bare Cu(111), C atom (in C2H5; bonded to 2 H and C, and to 3 Cu of the surface) of the adsorbed product of the step ZnEt* → Zn* + Et* (earlier: ZnEt2 dissociates at its bond to Et), coverage 1.14 per nm² by RPBE ΔSCF on r2SCAN+rVV10 geometries (remark: not checked against measurements; the product may have lower forms) -> C 1s CLS (reference: C bonded to 3 H and C in gas-phase Et2Zn, work function φ of the adsorbate-free surface added) -1.94 eV
free-standing Hf₀.₅Zr₀.₅O₂ slab (parent phase: tetragonal P42/nmc, orientation: (110), cation layers: 2), indices on the 3.6×3.6×5.2 Å cell, Hf/Zr in alternate planes, in-plane lattice optimized, area normalization to the as-cut cell, no passivation by one-shot HSE06 on r2SCAN+rVV10 orbitals and geometries (remark: not checked against measurements; the film left that phase as it relaxed, and what it became depends on the search) -> surface excess energy per unit area relative to the parent crystal, averaged over both sides 0.570 J/m^2, E − E(bulk monoclinic P21/c) 592.6 meV per cation
amorphous indium zinc oxide with an atomic In:Zn ratio of 1:2, O atom (bonded to 4 Zn; 3.17 Å from the defect) at interstitial H (charge +1; as a hydroxyl; nearest metals Zn at 2.5 Å, Zn at 2.6 Å, Zn at 2.6 Å, Zn at 2.7 Å and Zn at 2.9 Å) by HSE06 on r2SCAN geometries (remark: such values missed their lab check; a learned potential made the glass) -> ¹⁷O NMR quadrupolar coupling parameter C_Q 2.09 MHz
rutile GeO₂ [P4₂/mnm], (Si_Ge + As_Ge) complex, charge state +1 by r²SCAN -> atoms-in-molecules (AIM) charge of one oxygen atom 0.8 Å from the defect's center -1.30 e, average Bader charge of 2 O atoms 2.0 Å from the defect center -1.41 e, atoms-in-molecules (AIM) charge of one oxygen atom 2.1 Å from the defect's center -1.23 e, average Bader charge of 2 O atoms 2.6 Å from the defect center -1.24 e, atoms-in-molecules (AIM) charge of one germanium atom 2.6 Å from the defect's center 2.58 e, atoms-in-molecules (AIM) charge of one germanium atom 2.7 Å from the defect's center 2.58 e
AlH(acac) on Al-terminated Ni₂Al₃(101̄1), acac: acetylacetonate by rev-vdW-DF2 -> length of the Al–H bond in the adsorbed state 1.59 angstrom
bixbyite In2O3 [Ia-3], N on O's site next to Zn on In's site, charge +2, C1 symmetry, local vibrational mode: the only one, mainly a stretch of O-N by r²SCAN (remark: its lab check passed, but had no case like this) -> ν_harm 1384 cm-1, localised-mode wavenumber in the harmonic approximation for ¹⁵N rather than ¹⁴N on the defect's N site 1360 cm-1, harmonic wavenumber after ¹⁶O → ¹⁸O isotopic substitution of one oxygen atom 1.26 Å from the defect's nitrogen 1348 cm-1
F in-diffusion at Co/Si-terminated CoSi₂(110), 4.9 F/nm² adlayer (4/cell), weakest-bound atom, subsurface ≤ 2.15 Å deep → 2.15–4.3 Å deep, most stable site of each range, rest on the surface by r2SCAN+rVV10 + harmonic transition-state theory on rescaled rev-vdW-DF2 geometries and vibrations (remark: not checked against measurements; metastable, as a structure with a displaced host atom lies over 1 eV lower) -> log₁₀(k/s⁻¹) at 200 °C 8.3, log₁₀(k/s⁻¹) at 300 °C 9.2, log₁₀(k/s⁻¹) at 400 °C 9.8
amorphous gallium zinc oxide with an atomic Ga:Zn ratio of 1:2, Zn atom (bonded to 5 O; 3.47 Å from the defect) at an O vacancy holding one H (charge -1; as H on metal; the missing O was bonded to 1 Ga and 2 Zn; nearest metals Zn at 1.3 Å, Zn at 2.0 Å, Ga at 2.7 Å, Ga at 3.2 Å and Ga at 3.4 Å) by LAK on r2SCAN geometries (remark: such values missed their lab check; a learned potential made the glass; metals trap two of the electrons, and in HSE06 such forms are almost never as stable as charge +1) -> ⁶⁷Zn quadrupole coupling constant (C_Q) -24.5 MHz
Si(110), with one H on each top Si atom, then modified (added HF: 1.6 per nm²), recoil ejection of SiHF2 from the surface, kick along the outward normal to the group SiHF2 as a whole, which has 1 Si-Si bond to the surface and whose Si lies 0.91 Å below the highest atom, 1.25 nm² cell at 0 K by r²SCAN (remark: this method missed its lab check on differences between elements' cohesive energies) -> E_removal (neutral SiHF₂ to infinite separation, unrelaxed) 2.98 eV
β-Si₃N₄, (Oᵢ + O_N) complex, N sublattice position coordinated by 3 Si atoms, mean separation 1.74 Å, total spin magnetization 1 μB (charge state -2), 0 μB (charge state -3) by r²SCAN (remark: one charge is never the lowest (negative U); such values missed their lab check) -> structural relaxation energy of the q = -2 state from the atomic positions of the q = -3 state 1.76 eV, structural relaxation energy of the q = -3 state from the atomic positions of the q = -2 state 1.64 eV
reaction Ru(EtCp)(dmpd)* → Ru(CH3C(CH)CHC(CH2)CH3)(EtCp)* + H* on Ru(0001) precovered with 7.5 CO per nm², 1.59 nm² cell, dmpd: 2,4-dimethylpentadienyl by harmonic transition-state theory on rev-vdW-DF2 (remark: this method missed its lab check on clean surfaces' barriers; any barrier to entering the layer is left out; may be too fast, as any rise to the separated fragments isn't counted) -> log10 of the reactive uptake coefficient at 300 °C, excluding site blocking by the layer 0.0
gas-phase reaction Ru(cymene)(chd) + CH₃ → Ru(cyclo[C(C(CH₃)₂)CHCHC(CH₃)CHCH])(chd) + CH₄, chd: 1,3-cyclohexadiene, cymene: p-cymene by transition-state theory with Eckart tunneling on PBE0-D3(BJ)//ωB97X-D3(BJ) (remark: not checked against measurements) -> decadic logarithm of the reaction rate constant in cm³ per molecule per second at 100 °C in the high-pressure limit -15.3, decadic logarithm of the reaction rate constant in cm³ per molecule per second at 200 °C in the high-pressure limit -15.0, decadic logarithm of the reaction rate constant in cm³ per molecule per second at 300 °C in the high-pressure limit -14.7, decadic logarithm of the reaction rate constant in cm³ per molecule per second at 400 °C in the high-pressure limit -14.4